Calculated properties

Within r2SCAN+D3(BJ), a free-standing 2D crystal of GaS (space group P-6m2, #187) (1 ML) is found to have an electron affinity (EA) of 3.73 eV.